First-principles data

Within r2SCAN, tetragonal FeNi5Zn4 (P4/mmm) is found to have a field gradient Vzz (Fe) of 1.25 ×10²¹ V/m² and a field gradient's asymmetry (Fe) of 0.00.

triclinic AgMo6Br13 (P-1) was studied in r2SCAN+U+rVV10, where its field gradient Vzz (Ag) equals 6.50 ×10²¹ V/m² and its field gradient's asymmetry (Ag) equals 0.57.